Calculated properties

compound; space group; method; remark; E_ads(C) from RPBE [eV]
GaZn3Ca2; Cm; RPBE; relaxed again to a volume 8% larger than its try's; 2.93